DFT results

With rev-vdW-DF2, we obtain for CHCCCHCHCC adsorbed on Rh(100) a net adsorbate charge (Bader partitioning of the electron density) of -0.92 e, a work function change upon adsorption at one adsorbate per 1.16 nm² of -0.61 eV and a highest adsorbate normal-mode frequency (harmonic approximation) of 3123 cm^-1.
With rev-vdW-DF2, we obtain for MoI₄ on Mo(110) with 10.7 preadsorbed NH per nm² (1.12 nm² cell) (remark: the layer rearranges into a higher form than its reference, and a lower one may exist) a net adsorbate charge (Bader partitioning of the electron density) of -0.70 e, a work function shift upon adsorption of 2.01 eV and a highest adsorbate normal-mode frequency (harmonic approximation) of 247 cm^-1.
With rev-vdW-DF2, we obtain for CH₂OH on the (0001) face of ruthenium precovered by 1,3-cyclohexadiene at 1.9 per nm² (1.59 nm² cell, chd: 1,3-cyclohexadiene) a net adsorbate charge (Bader partitioning of the electron density) of -0.33 e, a work function shift upon adsorption of -0.12 eV and a highest adsorbate normal-mode frequency (harmonic approximation) of 3409 cm^-1.
With rev-vdW-DF2, we obtain for Si₃H₈ adsorbed on the Cl-precovered (8.1 nm⁻²), Si-terminated (112) surface of tetragonal MoSi₂ (1.24 nm² cell) (remark: the surface itself rearranges; the layer has a lower arrangement that the search missed; may include a further rebuilding of the surface) a net adsorbate charge (Bader partitioning of the electron density) of 0.03 e, a work function shift upon adsorption of -0.01 eV and a highest adsorbate normal-mode frequency (harmonic approximation) of 2174 cm^-1.
Calculations on H₂O on Ir(111) with 7.8 preadsorbed CO per nm² (1.03 nm² cell) with rev-vdW-DF2 yield a net adsorbate charge (Bader partitioning of the electron density) of 0.09 e, a work function shift upon adsorption of -0.35 eV and a highest adsorbate normal-mode frequency (harmonic approximation) of 3681 cm^-1.
With rev-vdW-DF2, we obtain for CHC on the mixed aluminum/ruthenium-terminated RuAl (110) surface a net adsorbate charge (Bader partitioning of the electron density) of -1.44 e, a work function change upon adsorption at one adsorbate per 1.01 nm² of -0.06 eV and a highest adsorbate normal-mode frequency (harmonic approximation) of 3037 cm^-1.